Calculated properties

1. Cs2CuMnI2Cl4 in Fmmm: r²SCAN+rVV10 E_f -1.56 eV/atom